DFT results

r2SCAN+rVV10 predicts that a surface Si atom (bonded to 3 Co and 2 Si, and to In of the adsorbate; level with the adsorbate-free surface's top heavy atom; one of 2 alike) beside reacted InCl3 (split into Cl2In (on Co and Si) and Cl (on Co and Si)) on bare CoSi2(111), ending in a Si-Co-Si trilayer (coverage 0.91 per nm²) (remark: other products may be lower) has a shortest bond length Si-Co of 2.22 Å, a longest bond length Si-Co of 2.35 Å, a shortest bond length Si-Si of 2.57 Å, a longest bond length Si-Si of 2.61 Å and a bond length Si-In (to the adsorbate) of 2.79 Å.